MgRuRhSi (F-43m), (110) surface, 12.6 Å film
functional: BEEF-vdW
remark: doubtful: it includes the strain energy of another functional's geometry
γ_surf: 1.79 J/m^2

tetragonal MgIn8 (I4/mmm), (001) surface plane, 4.9 Å slab
functional: BEEF-vdW
γ_surf: 0.43 J/m^2

orthorhombic Sc2MnRh3 (Cmmm), (100) surface plane, 6.5 Å slab
functional: r²SCAN+rVV10
γ_surf: 2.19 J/m^2

tetragonal Co4NiIn5 (P4/mmm), (110) surface plane, 4.4 Å slab
functional: DFT-PBEsol
γ_surf: 1.20 J/m^2